First-principles data

harmonic transition-state theory on rev-vdW-DF2 predicts that the reaction Sc(Me-amd)* → Sc(CH3NC(CH3)NCH2)* + H* on Al/Sc-terminated Al3Sc(111) (Me-amd: N,N'-dimethylacetamidinate) (remark: this method missed its lab check on barriers) has a log10 of the forward rate constant in s⁻¹ (200 °C) of 3.4, a log10 of the forward rate constant in s⁻¹ (300 °C) of 4.9, a log10 of the forward rate constant in s⁻¹ (400 °C) of 6.0 and a log10 of the backward rate constant in s⁻¹ (300 °C, per site at unit coverages) of 5.5.

HSE06 hybrid DFT gives a vacancy of N next to interstitial H in wurtzite AlN (P63mc) (charge +1, spin 1/2, about C1 symmetry, nucleus: Al with 1 H at 1.79 Å and 3 N at 1.84 to 1.85 Å, 3.43 Å from the atom with the most spin) (remark: this charge is never the stable one; the isotropic part lacks core polarization) a principal ²⁷Al hyperfine value (smallest in size) of 25.9 MHz, a principal ²⁷Al hyperfine value (middle in size) of 26.2 MHz and a principal ²⁷Al hyperfine value (largest in size) of 38.3 MHz.

DD-r²SCAN gives the B_{Si}-Al_{Si} complex in diamond cubic Si (most favourable atomic arrangement for each defect charge) a relaxation volume (charge 0) of -11.0 Å³, a slope of the formation energy with tensile biaxial strain in the (001) plane (charge 0) of 86 meV/%, a slope of the formation energy with tensile strain under uniaxial stress along [110] (charge 0, minimum over orientations) of -2 meV/% and a slope of the formation energy with tensile strain under uniaxial stress along [110] (charge 0, maximum over orientations) of 83 meV/%.

HSE06-D3(BJ)//r²SCAN+rVV10 gives the reaction C2H5S2* + H* → ethanedithiol at a full inhibitor layer of 1,2-ethanedithiol (bound by ethanedithiol + OH* → C2H5S2* + H2O; 2.7 per nm²) on amorphous Al2O3 with 7.2 OH per nm² (1.11 nm² cell) (remark: r2SCAN+rVV10 missed its lab check on layers' densities and losses; one patch of a glass that a learned potential made; the reference surface relaxed to a lower form; the slab has a lower form) an activation barrier of 0.41 eV, a reaction energy (to the adsorbed products) of 0.13 eV, a reaction energy (to the separated products) of 1.37 eV and a desorption energy of the gaseous product of 1.24 eV.

r²SCAN+rVV10 predicts that the etch step *Mo + *I → MoI(g) (the Mo is an adatom, and takes I from the terrace) on Mo(110) with 0.9 I per nm² on its terrace (1.12 nm² cell) (remark: the open-shell product is less sure) has a zero-point correction to the reaction energy (to the separated products) of -0.04 eV.

HSE06 hybrid DFT predicts that the Ti_{Si} defect in sinoite (Si2N2O) (charge -2, spin 1, about C1 symmetry, nucleus: N with 2 Si at 1.64 Å and 1 Ti at 2.08 Å, 2.08 Å from the atom with the most spin) (remark: this charge is never the stable one; the ground state is unsure) has an isotropic ¹⁴N hyperfine coupling a of -4.25 MHz, an axial ¹⁴N hyperfine coupling b (A∥ = a + 2b) of 0.25 MHz, a quadrupole coupling eQVzz/h of ¹⁴N of 1.28 MHz, a field-gradient asymmetry η of 0.48, a net spin on the atom (in its Voronoi cell) of 0.052 electrons and a net s spin on the atom (in its PAW sphere) of -0.003 electrons.

r²SCAN + harmonic transition-state theory predicts that an In dangling bond (backed by two P and one O) near the interface of HfO2 on In-terminated InP(001) (0.9 Å into the InP from interface 2, the lower cation-terminated (001) face of InP against HfO2, total charge 0, reaction: In• + H2 → In-H + H) (remark: one path at one site in one model; the released atom ends up bonded, not free; only H's modes are counted; no tunnelling; not checked against measurements) has a kinetic isotope effect on the forward rate, hydrogen over deuterium (at 125 °C) of 5.0, a kinetic isotope effect on the forward rate, hydrogen over deuterium (at 400 °C) of 3.0, a kinetic isotope effect on the reverse rate, hydrogen over deuterium (at 125 °C) of 2.8 and a kinetic isotope effect on the reverse rate, hydrogen over deuterium (at 400 °C) of 1.9.

r²SCAN on HSE06 geometries predicts that the N_{O} defect in monoclinic ZrO2 (P21/c, monoclinic) (charge 0, spin 1/2, on the O site with 3 Zr at a mean 2.09 Å, about C1 symmetry, nucleus: N with 3 Zr at 2.12 to 2.20 Å, part of the defect and with the most spin) (remark: this charge is never the stable one) has a quadrupole coupling eQVzz/h of ¹⁴N of 6.46 MHz and a net spin on the atom (in its Voronoi cell) of 0.828 electrons.

ωB97X-D3(BJ) predicts that gaseous Al(SiH2CH3)(CH3)2 has a dipole moment of 1.08 D.

r²SCAN+rVV10 predicts that the Fe_{Mo} defect in 3R-MoS2 has a Bader charge of the Fe atom (defect charge +1) of 0.83 e, a Bader charge of the Fe atom (defect charge -1) of 0.95 e and a Bader charge of the Fe atom (defect charge -2) of 1.03 e.

ωB97X-D3(BJ) gives gaseous Ti(MeCp)Cl3 (name: trichloro(methylcyclopentadienyl)titanium) a shortest Ti-C distance (center to ligand) of 2.317 Å, a longest Ti-C distance (center to ligand) of 2.327 Å, a Ti-Cl distance (center to ligand) of 2.210 Å, a smallest Cl-Ti-Cl angle of 103 degrees, a largest Cl-Ti-Cl angle of 104 degrees and a Cl-Ti-MeCp angle of 115 degrees.

HSE06 (partly with r²SCAN force constants) + T-matrix and Boltzmann transport predicts that Cd on C's site in C (Fd-3m) (charge +1, 3 unpaired electrons, no free-carrier scattering) (remark: the same calculation in r2SCAN missed its lab check on dopants that give free carriers; leaves out scattering by the defect's spin or reorientation; from a small supercell, whose images affect the defect strongly) has a lattice thermal conductivity at 300 K (1e17 defects/cm³) of 2590 W/(m K), a lattice thermal conductivity at 300 K (1e18 defects/cm³) of 2410 W/(m K), a lattice thermal conductivity at 300 K (1e19 defects/cm³) of 1660 W/(m K) and a lattice thermal conductivity at 300 K (1e20 defects/cm³) of 541 W/(m K).

ωB97M-V/SMD//B3LYP-D4 with 12 explicit outer waters gives the aqueous species Ru(NH3)2(OH)(H2O)3²⁺ (doublet state, octahedral geometry) a total intrinsic atomic orbital charge on the outer waters of 0.33 e.

HSE06 on r²SCAN geometries predicts that an O atom (bonded to 1 Ga and 3 Zn at 1.87 to 2.21 Å) in amorphous In-Ga-Zn oxide (In:Ga:Zn = 1:1:2) (defect-free, quenched sample 3) (remark: such values missed their lab check; a learned potential made the glass) has a quadrupole coupling C_Q of ¹⁷O of -4.75 MHz.

HSE06-D3(BJ)//r²SCAN+rVV10 with a CCSD(T) cluster correction gives the etch step (*O)SiF3 + HCl(g) → *OH + SiClF3(g) (HCl breaking the last Si-O back bond; once the site has reacted with 2 HF) on α-cristobalite SiO2(101) with a surface fluorine density of 4.9 nm⁻² (in-plane cell area of 1.63 nm²) (remark: r2SCAN+rVV10 missed its lab check on barriers) an activation barrier (from the adsorbed state) of 1.57 eV, a transition-state energy (relative to the separated reactants) of 1.34 eV, a reverse barrier (from the adsorbed products) of 1.18 eV and an overall barrier (largest rise from any state to a later one, desorption included) of 1.57 eV.

ωB97M-V//PBE0-D3(BJ) predicts that the gas-phase reaction CH3CHCO → CH2CHCO + H (remark: not checked against measurements) has a reaction enthalpy at 298 K of 374.0 kJ/mol.